DFT results

NdSiBO5 [P31, #144] / r²SCAN / density 4.90 g cm⁻³ / E_hull (compound itself excluded from the hull) -23 meV per atom
KPdP [P21/c, #14] / r²SCAN / density 4.01 g cm⁻³ / E_hull (compound itself excluded from the hull) -1 meV per atom / cohesive energy of the solid 3.36 eV atom⁻¹ / electronic DOS g(EF) 0.242 per eV per atom
La3TlO [Pm-3m] / r²SCAN / density 8.06 g cm⁻³ / E_hull (compound itself excluded from the hull) -44 meV per atom / cohesive energy of the solid 4.88 eV atom⁻¹ / electronic DOS g(EF) 0.58 per eV per atom
dolomite CaMg(CO3)2 [R-3, #148] / r²SCAN / density 2.88 g cm⁻³ / E_hull (compound itself excluded from the hull) -6 meV per atom / cohesive energy of the solid 5.93 eV atom⁻¹; vs experiment: density = 2.85 g/cm³ (dolomite)